According to DFT-r2SCAN, hexagonal Ga3Sb3Y10 [P-62m] has a net spin magnetic moment including spin–orbit interaction of 1.18 μB per formula unit.